Simulation summary

compound	symmetry	system	method	calculated energy gap [eV]
LaPd2GaGe(100) surface	P4/nmm	8.6 Å film	HSE06	0.00